Computed values

formula, symmetry, system, functional, "transition temperature T_tr for the first symmetry change of the mean structure (MD, DFT-corrected interatomic potential) [K]"
monoclinic WTa₂K₂O₉, "Cm, No. 8", temperature: 800, "PET-MAD corrected by r2SCAN, by heating in classical dynamics", 75